Computed values

At the PBEsol level, a Ti-for-Si substitution in NiSi (nickel monosilicide) in Pnma (remark: not checked against measurements) shows a defect formation energy relative to the lowest-energy Ti site at the Ni-rich limit where a native defect becomes spontaneous of 0.00 eV, a defect formation energy relative to the lowest-energy Ti site at the Si-rich limit where a native defect becomes spontaneous of 2.13 eV and a defect formation energy relative to the lowest-energy Ti site, with chemical potentials halfway between their extremes of 0.07 eV.